First-principles data

When LiRuO₄ in Cmcm is calculated with r2SCAN meta-GGA, the heat of formation is -1.17 eV/atom. When Sr₄Ag₂N in I4/mmm is calculated with r2SCAN meta-GGA, the heat of formation is -0.38 eV/atom. When Y₅Sb₄S in I4/m is calculated with r2SCAN+rVV10, the heat of formation is -1.56 eV/atom. We ran r2SCAN meta-GGA on CaZnAs in C2/m and found that its heat of formation is -0.86 eV/atom. When Ti4Zn2N in Fd-3m is calculated with r2SCAN meta-GGA, the heat of formation is -0.71 eV/atom. When Cs₃Rb₃AlF₈ in R-3m is calculated with r2SCAN meta-GGA, the heat of formation is -3.01 eV/atom. We ran r2SCAN meta-GGA on GdY₃Au₄ in Pm and found that its heat of formation is -0.93 eV/atom. We ran r2SCAN meta-GGA on CaZrAu₂Ga₂ in P-6m2 and found that its heat of formation is -0.75 eV/atom.